Calculations on the Pd_Si defect in 4H-silicon carbide (4H polytype, charge 0, spin 1, on the hexagonal site of Si, about Cs symmetry, nucleus: Pd with 4 C at 2.03 to 2.10 Å, part of the defect and with the most spin) with HSE06 hybrid DFT (remark: transition-metal guests' couplings missed their lab check; the ground state is unsure; the orbital term is left out, and may be large) yield a b(¹⁰⁵Pd) [A∥ = a + 2b] of 13.7 MHz. With r2SCAN on HSE06 geometries, we obtain for the Pd_Al defect in 2H-aluminum nitride (charge +1, spin 1, about C3v symmetry, nucleus: Pd with 4 N at 2.00 to 2.05 Å, part of the defect and with the most spin) (remark: transition-metal guests' couplings missed their lab check; the orbital term is left out, and may be large) a b(¹⁰⁵Pd) [A∥ = a + 2b] of 22.6 MHz.